Simulation summary

According to r2SCAN on r2SCAN+rVV10 geometries, a surface O atom (bonded to 2 Al, and to Si of the adsorbate; level with the adsorbate-free surface's top heavy atom; one of 3 alike) beside the adsorbed product of the step O-H* + (O)2SiHCl* → (O)3SiH* + HCl (earlier: SiHCl3 binds at O-H and loses Cl as HCl, then the grafted group loses Cl as HCl to another O-H) on hydroxyl-covered (0001) face of alpha-Al2O3 bearing 15.3 bridged OH groups per square nanometre (coverage 0.73 per nm²) (remark: the product may have lower forms) has a Bader charge of O (ground state) of -1.65 e, a Bader charge of O (with the core hole, counting its charge) of -0.93 e and a range of the initial-state O 1s shifts over the like atoms (highest less lowest) of 0.21 eV.